Computed values

cubic gallium(III) phosphide, (110) surface plane, 11.7 Å film by GGA-PBEsol -> electron affinity 4.24 eV; vs lab value: electron affinity = 3.45 eV (single crystal, (110) face, cleaved surface, approximate preliminary value, photoemission)
BeAlB (F-43m) by PBE+D3(BJ) (remark: doubtful: it includes the strain energy of another functional's geometry) -> energy of formation -0.05 eV/atom
Janus SnSSe (P3m1), sheet, 3 layers by MACE-MPA-0+D3(BJ) (machine-learned potential) -> cleavage energy 0.38 J/m2
Sr$_{2}$TiNbO$_{6}$ (P4/mmm), Co replacing Ti, 1 in 4 by DFT-LDA -> density of states within about 0.4 eV of the Fermi level 0.191 states/eV per atom, net spin moment of the cell 2.204 μB, largest spin moment on one atom 2.219 μB
Cs$_{2}$HI (P4/mbm) by BLYP -> elastic constant C33 27.05 GPa, elastic constant C44 2.89 GPa, highest zone-centre vibration of the computed cell 597.3 cm⁻¹
CrB-type tantalum monoboride by r²SCAN -> calculated band gap 0.00 eV; vs lab value: band gap = 0 eV (a metal, no gap)
TiO2 (Pnma) by GGA-PBE -> lattice constant a 5.983 Å, lattice constant b 3.775 Å, lattice constant c 9.063 Å, density 2.591 g/cm³, mean distance to the nearest neighbour 1.844 Å, shortest distance between two atoms 1.787 Å; vs lab value: TiO2 (rutile, P42/mnm): density = 4.23 g/cm³ (natural mineral)
In$_{3}$Al$_{2}$As$_{5}$ (R3m), Pb replacing In (site 2 of 3), 1 in 12 by r²SCAN -> lattice constant a 4.204 Å, lattice constant c 51.89 Å, mean distance from the doped site to its 4 nearest neighbours 2.751 Å, change in volume per atom 1.192 %